Calculated properties

Formula, Symmetry, Theory, Enthalpy of formation [eV per atom]
Tl2Si2O5, "Fm-3m, No. 225", DFT-HSE06, -2.22